Formula	Space group	Theory	Largest site-resolved magnetic moment [Bohr magnetons]	μ0M [T]	Magnitude of the spin polarization at the Fermi level [%]
Ti5Mn7Sn4	P-43m	r2SCAN	3.54	0.71	24